Relaxed structures from a DFT study of F on O's site next to Y on Hf's site in HfO2 (Pca21); on the O site with 3 Hf at a mean 2.10 Å

They can include metastable forms, forms that only their symmetry keeps from distorting, and reference structures, such as a clean host or a free molecule. Many lattices were held, and may come from another functional. Learned potentials proposed many of the starting structures, and made any amorphous part.

A supercell with the defect (1 F, 47 Hf, 95 O and 1 Y atoms, charge +1, net moment 1 μB), relaxed in HSE06:
144
Lattice="-5.2461 -10.0602 5.0588 -5.2461 5.0301 -10.1176 5.2461 -5.0301 -10.1176" pbc="T T T"
Hf -0.176 -1.173 -17.696
O -1.378 -4.819 -16.431
O -1.417 0.189 -16.449
O -0.699 -2.151 -15.866
Hf -2.444 -6.211 -15.172
Hf 0.171 -3.858 -15.173
Hf -2.472 -1.171 -15.206
O -1.205 -4.856 -13.893
O -3.879 -0.192 -13.92
O -1.233 0.161 -13.909
O -3.809 -5.25 -13.846
O -2.048 -2.21 -13.376
O -4.542 -7.91 -13.347
O -1.905 -7.213 -13.347
O 0.654 -2.859 -13.346
O -4.382 -2.734 -13.275
Hf 2.445 -3.861 -12.651
Hf -2.798 -8.895 -12.642
Hf -5.425 -6.236 -12.61
Hf -0.164 -6.218 -12.627
Hf -2.739 -3.958 -12.571
Hf -0.176 -1.15 -12.628
Hf -2.805 1.174 -12.638
O -4.033 -10.252 -11.38
O -1.409 -9.877 -11.383
O -4.034 -5.224 -11.351
O 1.223 -5.212 -11.386
O -1.386 -4.877 -11.354
O 3.842 -4.832 -11.393
O -4.036 -0.174 -11.366
O -1.423 0.183 -11.383
O -5.95 -2.166 -10.862
O -0.722 -2.178 -10.861
O -3.334 -7.902 -10.819
O -5.96 -7.215 -10.819
O -0.706 -7.201 -10.806
O -3.303 -2.897 -10.77
O 1.916 -2.851 -10.846
O -3.324 2.172 -10.83
Hf -2.452 -11.24 -10.115
Hf -5.08 -8.905 -10.108
Hf 0.168 -8.898 -10.11
Hf -2.462 -6.233 -10.08
Hf 2.819 -6.202 -10.124
Hf -5.075 -3.845 -10.089
Hf 0.187 -3.835 -10.133
Hf -2.457 -1.179 -10.102
Hf -5.064 1.2 -10.084
O -3.852 -10.264 -8.854
O -1.226 -9.874 -8.862
O 1.404 -5.22 -8.869
O 4.029 -4.851 -8.859
O -1.214 -4.815 -8.869
O -6.457 0.181 -8.856
O -1.201 0.191 -8.859
O -3.838 -5.223 -8.826
O -6.462 -4.849 -8.836
O -3.833 -0.184 -8.845
O -1.925 -12.241 -8.316
O -4.543 -7.897 -8.308
O 0.69 -7.887 -8.293
O -7.166 -7.208 -8.297
O -1.902 -7.19 -8.275
O 3.345 -7.209 -8.33
O -4.545 -2.857 -8.282
O 0.706 -2.861 -8.318
O -7.16 -2.174 -8.311
O -1.916 -2.158 -8.293
O -4.533 2.169 -8.291
Hf -0.139 -6.133 -7.691
Hf -0.176 -11.248 -7.59
Hf -2.806 -8.9 -7.602
Hf 2.454 -8.891 -7.588
Hf -5.424 -6.209 -7.581
Hf -8.042 -3.859 -7.572
Hf 2.45 -3.855 -7.583
Hf -2.802 -3.841 -7.576
Hf -5.418 -1.159 -7.579
Hf -0.169 -1.168 -7.587
Hf -2.787 1.169 -7.575
O 1.31 -10.358 -6.377
O -1.459 -9.925 -6.363
O -4.061 -10.23 -6.331
O -9.277 -5.225 -6.325
O -4.051 -5.211 -6.307
O 1.182 -5.214 -6.339
O -1.424 -4.882 -6.333
O -6.653 -4.846 -6.319
O -4.016 -0.198 -6.321
O -1.392 0.19 -6.329
O 1.939 -7.839 -5.858
O -0.69 -12.226 -5.763
O -3.271 -7.878 -5.78
O -5.938 -7.201 -5.773
F -0.703 -7.113 -5.829
O -3.326 -2.872 -5.756
O 1.912 -2.866 -5.774
O -5.953 -2.161 -5.778
O -0.713 -2.171 -5.784
O -3.328 2.159 -5.768
O -8.551 -2.899 -5.741
Y 0.178 -8.976 -5.068
Hf -5.099 -3.842 -5.055
Hf 0.165 -3.839 -5.061
Hf -2.451 -1.164 -5.057
Hf 0.18 -13.92 -5.048
Hf -2.448 -11.245 -5.041
Hf -5.067 -8.877 -5.046
Hf -7.693 -6.202 -5.05
Hf -2.543 -6.138 -5.035
O -3.843 -10.249 -3.8
O -9.084 -5.235 -3.791
O -3.851 -5.214 -3.782
O -6.461 -4.848 -3.791
O -1.265 -4.807 -3.805
O -3.839 -0.183 -3.797
O -1.212 0.191 -3.806
O -1.258 -9.94 -3.718
O -4.483 -7.86 -3.267
O -1.783 -7.256 -3.336
O -1.913 -12.268 -3.247
O -7.148 -7.212 -3.248
O -4.547 -2.864 -3.246
O 0.693 -2.866 -3.246
O -1.927 -2.146 -3.237
Hf -2.774 -8.905 -2.529
Hf -5.426 -6.208 -2.513
Hf -0.222 -6.077 -2.487
Hf -2.819 -3.816 -2.514
Hf -0.171 -1.163 -2.531
O -4.017 -10.249 -1.272
O -4.031 -5.213 -1.272
O -1.418 -4.825 -1.263
O -1.399 -9.869 -1.23
O -3.322 -7.882 -0.734
O -5.95 -7.205 -0.719
O -3.337 -2.849 -0.719
O -0.702 -2.167 -0.726
Hf -2.449 -11.233 0.016
Hf -5.064 -8.889 0.001
Hf -2.459 -6.209 0.019
O -3.849 -5.207 1.242
O -3.838 -10.25 1.264
O -4.534 -7.894 1.809
